Within rev-vdW-DF2, subsurface sulfur occupying an interstitial position in Si-terminated C54-type TiSi2(111) (axes a < b < c, 1.5 S atoms/nm², most stable site up to 2.15 Å deep) (remark: the clean surface is partly reconstructed; a host atom moved far off its site; metastable, as a structure with a displaced host atom lies lower) is found to have a S vibrational frequency (lowest of three modes, frozen lattice) of 229 cm⁻¹, a second lowest of the three S normal-mode frequencies in a rigid host of 293 cm⁻¹ and a vibrational wavenumber of S in the frozen host (highest of its three modes) of 393 cm⁻¹.